Computed values

compound & symmetry & method & result \\
\hline
Ta2NbN & No. 129 & r2SCAN & density 13.50 g/cm³; energy above competing phases 150 meV/atom; cohesive energy 7.42 eV/atom; states at Fermi level 0.71 per eV per atom \\
ReGa26As27 & No. 216 & r2SCAN & density 5.44 g/cm³; energy above competing phases 44 meV/atom; cohesive energy 3.34 eV/atom \\
La4Ir2I & No. 166 & r2SCAN+rVV10 & density 7.72 g/cm³; energy above competing phases 26 meV/atom; cohesive energy 5.75 eV/atom; states at Fermi level 0.59 per eV per atom \\
Ag2Au5 & No. 15 & r2SCAN & density 16.29 g/cm³; energy above competing phases 13 meV/atom; cohesive energy 3.31 eV/atom; states at Fermi level 0.27 per eV per atom \\
Ba8Zn7Rh(CO3)8F16 & No. 6 & r2SCAN & density 5.04 g/cm³; energy above competing phases 21 meV/atom; cohesive energy 5.25 eV/atom \\
CaSc17B36 & No. 166 & r2SCAN & density 3.61 g/cm³; energy above competing phases 21 meV/atom; cohesive energy 6.29 eV/atom; states at Fermi level 0.26 per eV per atom \\
Cs2Th3Te6 & No. 12 & r2SCAN+rVV10 & density 6.08 g/cm³; energy above competing phases 44 meV/atom; cohesive energy 4.64 eV/atom; states at Fermi level 0.64 per eV per atom \\
Li2FeI4 & No. 62 & r2SCAN+rVV10 & density 4.40 g/cm³; energy above competing phases 38 meV/atom; cohesive energy 2.89 eV/atom \\
Hg8Cd7RhO16 & No. 12 & HSE06 & density 8.80 g/cm³ \\
Ba16YZr7O32 & No. 123 & r2SCAN0 & density 6.03 g/cm³; energy above competing phases 23 meV/atom \\
Er2PdAl3 & No. 166 & r2SCAN & density 7.60 g/cm³; energy above competing phases 21 meV/atom; states at Fermi level 0.50 per eV per atom \\
Rb2NpF6 & No. 63 & r2SCAN & density 5.52 g/cm³; energy above competing phases -29 meV/atom; cohesive energy 4.87 eV/atom \\